First-principles data

| Crystal | Space group | Case | Method | Remark | Result |
|---|---|---|---|---|---|
| Ag3CuNi2Sn2 | Pm | - | PBEsol | - | shortest Cu–X distance (X in the first shell) 2.629 angstrom; maximum distance from Cu to its first-shell neighbors 3.018 angstrom |
| CdCuO2 | R3m | +1% uniaxial strain along [0001] | PBE | doubtful | shortest Cu–X distance (X in the first shell) 1.976 angstrom; mean transverse normal strain -0.416 % |
| LiCu₃Al₄O₈ (lithium copper aluminum oxide) | C2 | - | PBEsol | - | shortest Cu–X distance (X in the first shell) 1.903 angstrom; maximum distance from Cu to its first-shell neighbors 1.932 angstrom |
| In3Cu5O4 | Cm | - | r2SCAN | - | shortest Cu–X distance (X in the first shell) 1.786 angstrom; maximum distance from Cu to its first-shell neighbors 1.877 angstrom |
| Ag-Cu-Sn compound Ag₅CuSn₂ | Pm | +2% uniaxial strain along [010] | r2SCAN | doubtful | shortest Cu–X distance (X in the first shell) 2.769 angstrom; maximum distance from Cu to its first-shell neighbors 3.065 angstrom |
| Cu-Al compound CuAl₇ | C2/m | - | PBEsol | - | shortest Cu–X distance (X in the first shell) 2.734 angstrom; maximum distance from Cu to its first-shell neighbors 2.811 angstrom |
| Cu₂CdSnO₄ (copper cadmium tin oxide) | P3̄m1 | at 3 GPa | PBE+D3(BJ) | doubtful | shortest Cu–X distance (X in the first shell) 2.049 angstrom; maximum distance from Cu to its first-shell neighbors 2.049 angstrom |